DFT results

r2SCAN's bands with HSE06's correction to the gap (without spin-orbit coupling) gives RbInO$_2$ (space group R$\bar{3}$m, rhombohedral) (temperature: 300, carriers: electrons, doping: 19) a calculated band gap of the band structure used of 3.61 eV. r2SCAN+rVV10 predicts that SeBr$_2$ (space group Fdd2, orthorhombic) has a volume of 31 Å³/atom.